Calculated properties

[hybrid DFT (HSE06)] bixbyite In2O3 in Ia-3, no. 206, O-site C, q = +4, off-site relaxation to a geometry resembling C_i + neighboring vacancy (remark: rough, as an atom is too loosely held to be harmonic): longitudinal spring constant between carbon and its nearest oxygen atom among the neighbors of its relaxed and initial positions = 45.0 eV/Å², C–O stretching force constant for the 2nd nearest O atom among the neighbors of C and of its initial site = 38.1 eV/Å², longitudinal spring constant between carbon and its nearest indium atom among the neighbors of its relaxed and initial positions = 8.8 eV/Å², C–In stretching force constant for the 2nd nearest In atom among the neighbors of C and of its initial site = 4.8 eV/Å², k_stretch(C–In) for the 3rd closest In to C among those adjacent to it or to its initial site = 3.4 eV/Å², stretching constant k(C–In) for the 4th nearest In among atoms neighboring C or its starting site = 0.0 eV/Å²